crystal	system	method	remark	result
free-standing (001) slab of tetragonal (P42/nmc) ZrO2 with 4 cation layers	2 adsorbed H2O per face per 26 Å² surface unit cell, indices based on a 3.6 × 3.6 × 5.2 Å unit cell	r2SCAN+rVV10	not checked against measurements; the film left that phase as it relaxed, and what it became depends on the search	cation-plane spacing d(1–2), numbered from the outermost plane, mean of top and bottom 2.551 Å; cation-plane spacing d(2–3), numbered from the outermost plane, mean of top and bottom 2.543 Å
a free-standing (001) film of 8 cation layers cut from non-polar orthorhombic (Pbcn) HfO2	indexed on a 4.9 × 5.7 × 5.2 Å cell, bare	r2SCAN+rVV10	not checked against measurements	cation-plane spacing d(1–2), numbered from the outermost plane, mean of top and bottom 2.562 Å; cation-plane spacing d(2–3), numbered from the outermost plane, mean of top and bottom 2.627 Å; cation-plane spacing d(3–4), numbered from the outermost plane, mean of top and bottom 2.591 Å; cation-plane spacing d(4–5), numbered from the outermost plane, mean of top and bottom 2.614 Å
free-standing (101) slab of tetragonal (P42/nmc) Hf0.5Zr0.5O2 with 5 cation layers	Miller indices referred to a 3.6 × 3.6 × 5.2 Å cell, alternating Hf and Zr planes, 1 NH3 adsorbed per 45 Å² cell on each surface	r2SCAN+rVV10	not checked against measurements; it may have no barrier to the lower form; sensitive to the arrangement of H; only metastable	interlayer spacing between cation layers 1 and 2 (numbered from the surface with the higher vacuum level) 2.925 Å; interlayer spacing between cation layers 2 and 3 (numbered from the surface with the higher vacuum level) 2.948 Å; interlayer spacing between cation layers 3 and 4 (numbered from the surface with the higher vacuum level) 2.940 Å; interlayer spacing between cation layers 4 and 5 (numbered from the surface with the higher vacuum level) 2.924 Å